Computed values

Task: estimate the DFT (r2SCAN) result for CuNb4N5 [P-6m2] (no spin).
Answer: elastic shear modulus 63.2 GPa and elastic modulus (E) 176 GPa

Q: What does r²SCAN+rVV10 give for K2Te5 [C2/m]?
A: The elastic shear modulus is 9 GPa and the elastic modulus (E) is 23 GPa.

Task: estimate the r²SCAN+rVV10 result for BiCoO3 [R-3].
Answer: elastic shear modulus 34 GPa and elastic modulus (E) 84 GPa

Task: estimate the DFT (PBE) result for DyMg8 [P-3m1].
Answer: elastic shear modulus 10 GPa and elastic modulus (E) 28 GPa

Task: estimate the DFT (r2SCAN) result for Heusler Pd2MnAl [Fm-3m].
Answer: elastic shear modulus 40 GPa and elastic modulus (E) 111 GPa

Q: What does DFT (PBE) give for Sm2ZrN3 [P-3m1]?
A: The elastic shear modulus is 122 GPa and the elastic modulus (E) is 299 GPa.

Q: What does DFT (r2SCAN) give for Li7TaO6 [R3]?
A: The elastic shear modulus is 64.2 GPa and the elastic modulus (E) is 160 GPa.

Task: estimate the DFT (PBE) result for Ti6BiSb [F4132].
Answer: elastic shear modulus 34 GPa and elastic modulus (E) 92 GPa

Q: What does DFT (r2SCAN) give for YNiSb2 [P4/nmm]?
A: The elastic shear modulus is 29 GPa and the elastic modulus (E) is 78 GPa.

Q: What does DFT (r2SCAN) give for Ba3Rh9Zn2In4 [Cmmm]?
A: The elastic shear modulus is 46 GPa and the elastic modulus (E) is 121 GPa.

Task: estimate the DFT (r2SCAN) result for KIrPtSb2 [P4/nmm].
Answer: elastic shear modulus 13 GPa and elastic modulus (E) 35 GPa

Task: estimate the DFT (PBE) result for Pt2Si [P-62m].
Answer: elastic shear modulus 29.5 GPa and elastic modulus (E) 84 GPa